Simulation summary

NaSb(PO4)2 in C2/m, No. 12
functional: r2SCAN+rVV10
K_0: 49 GPa

La4P3S in Cmmm, No. 65
functional: r2SCAN+rVV10
K_0: 81 GPa

Au5Sn in R32, No. 155
functional: r2SCAN+rVV10
K_0: 142 GPa

La3SnO in Pm-3m, No. 221
functional: r2SCAN+rVV10
K_0: 78 GPa